1. Al3As2Ga3Sb4 (P3m1, trigonal), -1.6% (10-10) biaxial strain: optPBE-vdW energy relative to the unstrained cell 4.909 meV/atom, mean in-plane stress, positive in tension -1.742 GPa
2. BHfZr (P2_1/m, monoclinic), ordered P21/m structure with 64% unlike-atom pairs: vdW-DF3-opt1 density of states within about 0.4 eV of the Fermi level 0.650 states/eV per atom
3. CuCd2ScTe4 (Ama2): PET-OMAD-S (machine-learned potential) transverse speed of sound in a polycrystal 1.474 km/s, elastic Debye temperature 156.4 K
4. STeV (P2/m, monoclinic): LDA (remark: doubtful) energy of formation -0.74 eV/atom
5. Ge2Zr (P6_222, hexagonal): r2SCAN+SOC density of states within about 0.2 eV of the Fermi level 0.389 states/eV per atom
6. BiFeGa2O6 (R3, rhombohedral): PBEsol+U (remark: not the ground state) net moment 0.50 μB/atom
7. CoNi7 (Fm-3m, cubic): HSE06 net moment 0.94 μB/atom
8. Hf2Zr2S7Se (P3m1), +1% uniaxial strain along [0001]: r²SCAN hole mass (harmonic mean over directions) 0.328 m_e